First-principles data

[HISS] Ti2TaNbCu2Al10 in I4/mmm: cell volume per atom = 15.5 Å3/atom
[rev-vdW-DF2] SnPtS2Se2 in Pm: volumetric mass density = 6.559 g/cm^3, average distance from each atom to its closest neighbor = 2.512 Å, cell length a = 8.125 Å, lattice parameter b = 3.722 Å, c = 9.024 Å, β angle of the conventional unit cell = 96.14 deg